Computed values

Sr₂F₅ (space group C2/m, no. 12), (110)-oriented surface by DFT (r2SCAN) → surface formation energy 0.57 J m-2
Nb5Si2As (space group I4/mcm), (213) surface by r2SCAN+rVV10 → surface formation energy 2.37 J m-2